Calculated properties

Crystal, Symmetry, Functional, Magnetic moment [μB/atom]
Rb₆PdGe₂S₈, "P-1, triclinic", rev-vdW-DF2, 0.00
K₂AgAu, "Pmma, orthorhombic", r2SCAN+rVV10, 0.00
VO₂F, "C2/m, monoclinic", r2SCAN+U+rVV10, 0.00
LiAl₃SnSb₂, "Imm2, orthorhombic", HSEsol, 0.00